Simulation summary

CaCdPH (space group R-3m), on the lattice of CaZnPH | r²SCAN | bulk modulus 91 GPa